DFT results

[r²SCAN] ScAl (Pm-3m), Mg migration by the vacancy mechanism, on Al's site, paired with a vacancy of Al, rich limits set by the pure elements or spontaneous vacancies, ignoring other compounds (remark: this method missed its lab check; the whole cell distorts, so it may depend on the cell's size; an upper bound; diffusion in real samples may be far faster): Sc-rich activation energy for diffusion via equilibrium vacancies = 3.36 eV, Al-rich activation energy for diffusion via equilibrium vacancies = 4.35 eV
[rev-vdW-DF2//r2SCAN+rVV10] α-AlF3(01-12) with one added AlF3 unit, ligand transfer F* + SOCl2 → Cl* + SOFCl, which hands Cl to the added Al atom (originally bonded to 5 F), 1.92 nm² cell (remark: not checked against measurements): reactant adsorption energy before reaction (negative means binding) = -1.24 eV, E_rxn, isolated reactants to isolated products = 0.54 eV, reaction energy from the separated reactants to the adsorbed products, before desorption = -0.65 eV, energy to desorb the gaseous product = 1.19 eV, energy of the separated products relative to the separated reactants, in the most stable surface configuration found = 0.33 eV
[r2SCAN molecular dynamics] 2×1 reconstructed Si0.5Ge0.5(100) surface, each dimer atom bearing one H, with O added at a density of 13.1 per square nanometre, recoil ejection of Si(OH)2 from the surface, single trajectory, 12.34 eV kick to the whole Si(OH)2 group along the outward normal (2 Si-O surface bonds, Si 1.80 Å below the topmost atom), 1.22 nm² cell at 0 K, fragment taken as the kicked atoms with the ligands they carried, less any lost on the way: normal-component kinetic energy of the leaving fragment at 8.46 fs = 10.08 eV, normal-component kinetic energy of the leaving fragment at 19.42 fs = 5.52 eV, normal-component kinetic energy of the leaving fragment at 34.04 fs = 2.23 eV, normal-component kinetic energy of the leaving fragment at 57.27 fs = 0.63 eV, normal-component kinetic energy of the leaving fragment at 102.44 fs = 0.30 eV
[HSE] monoclinic HfO2 (P21/c), Sn on Hf's site next to Ta on Hf's site, charge 0, spin 1/2, about C1 symmetry (remark: this charge is never the stable one): net unpaired spin on all hafnium atoms combined = 0.06 electrons, net unpaired spin on all oxygen atoms combined = 0.47 electrons, net unpaired spin on all tin atoms combined = 0.38 electrons, net unpaired spin on all tantalum atoms combined = 0.09 electrons
[r2SCAN on HSE06 geometries] diamond cubic Si (Fd-3m), Al on Si's site next to Se on Si's site, charge 0, spin 1/2, about C3v symmetry, nucleus: Al with 3 Si at 2.41 Å and 1 Se at 2.55 Å, part of the defect, 4.04 Å from the atom with the most spin (remark: probably depends on the cell's size): ²⁷Al quadrupolar coupling constant = 18.8 MHz, net spin within the atom's Voronoi cell = 0.022 electrons
[optB88-vdW//rev-vdW-DF2] reaction HF* → F* + H* on Al/Cu-terminated θ-CuAl2(101) (remark: the same calculation in rev-vdW-DF2 missed its lab check): activation energy (E_a) relative to the adsorbed reactant state = 0.04 eV, apparent activation barrier, referenced to the gas-phase reactant = -0.23 eV
[transition-state theory on r2SCAN+rVV10] (101) surface of α-cristobalite SiO2 with 4.9 Q³ silanols per nm², reaction O-SiH2I* + N2O → O-SiHI(OH)* + N2 (oxidant's insertion; following O-H* + SiH2I2 → O-SiH2I* + HI; the grafted Si is bonded to one O of the surface), simulation box cross-sectional area: 1.63 nm2 (remark: not checked against measurements): log10 of the reaction rate per free site (s⁻¹) from the gas phase at 1 Torr and 100 °C = -17.3, log10 of the reaction rate per free site (s⁻¹) from the gas phase at 1 Torr and 200 °C = -13.0, log10 of the reaction rate per free site (s⁻¹) from the gas phase at 1 Torr and 300 °C = -10.1, log10 of the reaction rate per free site (s⁻¹) from the gas phase at 1 Torr and 400 °C = -8.0, log10(k/s⁻¹) from the adsorbed state at 100 °C = -11.8, log10(k/s⁻¹) from the adsorbed state at 200 °C = -6.7
[r2SCAN ΔSCF on r2SCAN+rVV10 geometries] chlorinated α-Al2O3 (0001), terminal Cl at 5.1 nm⁻², bridging OH at 5.1 nm⁻², C atom (in C4H13N2Si; bonded to 3 H and N; C-N 1.45 Å; one of 2 alike) of the adsorbed product of the step O-H* + SiH(NMe2)3 → O-SiH(NMe2)2* + HNMe2, at a coverage of 0.73/nm² (remark: not checked against measurements; the product may have lower forms): C 1s CLS (ref.: C bonded to 3 H and N in SiH(NMe2)3 gas) = 0.96 eV, C 1s core-electron binding-energy shift excluding final-state relaxation, relative to C coordinated by 3 H and N in gas-phase SiH(NMe₂)₃ = 1.87 eV, core-hole screening contribution to the carbon 1s shift relative to C bonded to 3 H and N in gaseous SiH(NMe2)3 = -0.91 eV
[ωB97X-D3(BJ)] gaseous W(CO)5(NMe3)⁻, doublet, anion of: pentacarbonyl(trimethylamine)tungsten: maximum bond angle θ(C-W-N) = 178 degrees
[r²SCAN] hexagonal aluminum nitride (P6_3mc), Sn on Al's site at the threading edge (a-type) dislocation, Burgers vector 1/3⟨11-20⟩, line along [0001], glide plane (1-100), core structure: 4 ring, one defect per 10.0 Å of line: nearest-neighbor distance of Sn at the dislocation core, charge state -1 = 2.09 Å, Löwdin charge on Sn at the dislocation core in charge state -1 = 0.96 e, distance r from the core center, most stable site, charge state -1 = 2.4 Å, percentage excess in Voronoi volume, in the pristine core, at its preferred site in charge state -1 = 12.4 %
[rev-vdW-DF2] Al(CH3)I2 adsorbed on the Al/Cu-terminated (001) surface of η2-CuAl, indexed with b < c < a (remark: this method missed its lab check on binding energies): harmonic Gibbs free energy of adsorption at 10 Pa and 200 °C = -0.91 eV, harmonic Gibbs free energy of adsorption at 10 Pa and 300 °C = -0.63 eV, harmonic Gibbs free energy of adsorption at 10 Pa and 400 °C = -0.36 eV
[HSE] interstitial H in the near-interface region of the Al2O3/In0.5Ga0.5As(110) system, 0.3 Å into the amorphous Al2O3 from interface 2, the lower (110) face of In0.5Ga0.5As against Al2O3, bonded to 1 As at charge +1, bonded to 1 As at charge -1 (remark: one site in one model; this method missed its lab check): isotropic Ga-69 hyperfine coupling constant of the atom with the largest spin density, charge state 0 = 3428.3 MHz
[LAK on r2SCAN geometries] amorphous multicomponent oxide with In, Ga and Zn cations in a mole ratio of 1:2:1, O atom (bonded to 1 In, 1 Ga and 1 Zn at 1.85 to 2.18 Å), sample 8, generated by quenching, no defect introduced (remark: such values missed their lab check; a learned potential made the glass): ¹⁷O quadrupolar coupling constant C_Q = 5.71 MHz
[r2SCAN+rVV10] PH3 on β-Si3N4(0001) terminated by 6.0 Si-H plus 6.0 NH per nm², adsorbed without dissociation, 0.67/nm²: total Bader charge summed over the adsorbate atoms, net of nuclear charge = 0.02 e, adsorption-induced vacuum level shift = -0.19 eV
[rev-vdW-DF2] the reaction Hf(HN(CH3)2)(N(CH3)2)2Cp(NH)* → Hf(N(CH3)2)2Cp(NH)* + HN(CH3)2* on Hf/N-terminated HfN(100) (remark: this method missed its lab check; the barrier may be far too high, as the path may not begin at the reactant's lowest pose; no saddle, as the path falls straight to the products): barrier along the proposed path, relative to the adsorbed reactant = 0.78 eV
[DD-PBE0 on r2SCAN geometries] interstitial W atom in borosilicate glass with a B:Si ratio of 4:15, charge state 0, averaged over the lowest-energy site in each cell (remark: not checked against measurements; the glass is a bond-switching model): E_sol (ref. free W atom) = -1.40 eV